First-principles data

## RbK₃Se₄ [C2], H interstitial
r2SCAN+rVV10, against HSE06's band edges results
position of the defect's donor level below E_CBM: 1.88 eV
acceptor level of interstitial hydrogen above the valence-band maximum: 0.87 eV
depth of the defect's deepest level from the nearer band edge: 0.87 eV

## Hf₇Ti₄N₁₂ [R3̄m]
r2SCAN meta-GGA results
mean atomic volume: 11.5 A^3/atom

## Li₂Ir(101̄0) slab [P6/mmm]
DFT (PBE) results
surface energy: 0.89 J m⁻²

## Li₃LaP₂ [P3̄m1]
r2SCAN meta-GGA results
enthalpy of formation: -1.16 eV per atom

## BaSrAuGa [F4̄3m]
r2SCAN+rVV10 results
net magnetization: 0.00 μB/atom

## Th₃BS [P3m1]
r2SCAN+rVV10 results
net magnetization: 0.25 μB/atom

## Cu3Au-type Pt₃In(110) slab
DFT (PBE) results
work function: 4.71 eV

## AcPd₂In [Pnma]
r2SCAN meta-GGA results
calculated E_gap: 0.00 eV

## CsTlCl₃ [Fm3̄m]
r2SCAN+rVV10 results
theoretical density: 4.37 g/cm^3
E_hull (compound itself excluded from the hull): 18 meV/atom
cohesive energy: 3.03 eV per atom

## BaHF [P42/mmc]
r2SCAN meta-GGA results
calculated E_gap: 3.29 eV

## Pd₂Pt₃Ga [P6₃/mcm]
r2SCAN meta-GGA results
mean atomic volume: 14.9 A^3/atom

## diffused Si junction (initial layer: 45 nm, As 4×10²⁰/cm³, substrate doping: B 3×10¹⁷/cm³, anneal: 0.0015 s at 1250 °C, interstitial density ×5)
VASP (LDA) results
anneal-induced dopant drive-in: 2.74 nm
sheet rho: 122 Ω/sq
dopant profile abruptness at the junction: 0.389 nm/decade
surface active concentration C_act: 27.0 10¹⁹ cm⁻³

## BaHI [P4/nmm]
HSE06 hybrid DFT results
calculated E_g (direct): 3.66 eV

## ZrTiO2 [P-6]
HSE06 hybrid DFT results
calculated E_gap: 0.00 eV

## Al–ZnSe–Ge(110) junction with 3 atomic planes of ZnSe
DFT (PBEsol) results
log10 of the midgap density of states: 13.25 per eV and cm²
work of separation: 1.06 J m⁻²

## Sr₃InP₃ [Pnma]
r2SCAN+rVV10 results
net magnetization: 0.00 μB/atom